Simulation summary

ordered Mg$_{2.5}$Zn$_{2.5}$Rh (C2/m)
functional: r2SCAN meta-GGA
absorptive part of the interband relative permittivity at 0.5 eV: 62
absorptive part of the interband relative permittivity at 0.75 eV: 42
absorptive part of the interband relative permittivity at 1 eV: 25
absorptive part of the interband relative permittivity at 1.25 eV: 21
absorptive part of the interband relative permittivity at 1.5 eV: 17
absorptive part of the interband relative permittivity at 2 eV: 27

HfPu$_{3}$K$_{4}$S$_{8}$ (R$\bar{3}$m)
functional: r²SCAN+rVV10
ΔE$_{f}$: -1.90 eV per atom